Within r2SCAN meta-GGA, the (01-15) Fe3O8 surface (space group R-3m, rhombohedral) is found to have an adsorption energy of H by r2SCAN of -1.62 eV. Zr3Al (space group Pm-3m) was studied in r2SCAN meta-GGA, where its adsorption energy of H by r2SCAN equals -1.16 eV.